{"formula": "hafnium oxide (HfO₂)", "sg": "No. 29", "case": "N dopant on an O site complexed with a N dopant on an O site (NO–NO), charge +3, spin 1/2, on the O site with 3 Hf at a mean 2.10 Å and the O site with 4 Hf at a mean 2.18 Å, about C1 symmetry, nucleus: Hf with 5 O at 1.96 to 2.16 Å and 2 N at 2.24 to 2.40 Å, 2.4 Å from the atom with the most spin", "xc": "PBEsol on HSE06 geometries", "remark": "the electron may be partly the host's own; the isotropic part lacks core polarization", "isotropic ¹⁷⁷Hf hyperfine coupling a [MHz]": -12.0, "axial ¹⁷⁷Hf hyperfine coupling b (A∥ = a + 2b) [MHz]": 7.16}